First-principles data

At the r²SCAN level, the Au–BAs(110) interface shows a γ_int of 1.22 J m-2.
At the r²SCAN level, the NiB–SiGe(110) interface shows a γ_int of 0.62 J m-2.
At the r²SCAN level, the NbRh–diamond(100) interface shows a γ_int of 3.84 J m-2.
At the r²SCAN level, the TiS–4H-SiC(0001) interface shows a γ_int of 1.23 J m-2.
According to r²SCAN, the Ni3Si–AlN(10-10) interface has a γ_int of 2.50 J m-2.
At the r²SCAN level, the Pb–GaAs(110) interface shows a γ_int of 0.67 J m-2.
At the r²SCAN level, the C49-TiSi2–Si(100) interface, with Ca segregated at the interface shows a γ_int of 1.34 J m-2.
At the r²SCAN level, the Pd3Pb–Si(111) interface shows a γ_int of -0.12 J m-2.
At the r²SCAN level, the Ni2B–AlGaSb2(001) interface shows a γ_int of 0.75 J m-2.
According to r²SCAN, the ScB2–ZnSe(001) interface has a γ_int of 0.31 J m-2.
At the r²SCAN level, the Re2P–InAlP2(001) interface shows a γ_int of 1.40 J m-2.
At the r²SCAN level, the Cr3Si–AlAs(110) interface shows a γ_int of 2.26 J m-2.
At the r²SCAN level, the Ti5Ge3–AlN(10-10) interface shows a γ_int of 2.17 J m-2.
At the r²SCAN level, CaSi on CdZnTe2(110) shows a γ_int of -0.81 J m-2.
At the r²SCAN level, the AuAl2–Cd2SeTe(110) interface shows a γ_int of 0.65 J m-2.
According to r²SCAN, the Ni3B–4H-SiC(000-1) interface has a γ_int of 1.33 J m-2.
According to r²SCAN, the NiSb2–6H-SiC(0001) interface has a γ_int of 1.78 J m-2.
At the r²SCAN level, V2AlC on F-terminated diamond(110) shows a γ_int of -2.48 J m-2.
At the r²SCAN level, the LaIr5–GaAs(100) interface shows a γ_int of -0.29 J m-2.
According to r²SCAN, RuZn3 on AlP(001) has a γ_int of 0.54 J m-2.
At the r²SCAN level, the NbRh3–SiGe(110) interface shows a γ_int of -0.62 J m-2.
At the r²SCAN level, the Cu–InGaP2(001) interface shows a γ_int of 1.04 J m-2.
According to r²SCAN, the WSi2–3C-SiC(100) interface has a γ_int of 2.33 J m-2.
At the r²SCAN level, the ZrSi2–Si(110) interface, with Mg segregated at the interface shows a γ_int of 1.15 J m-2.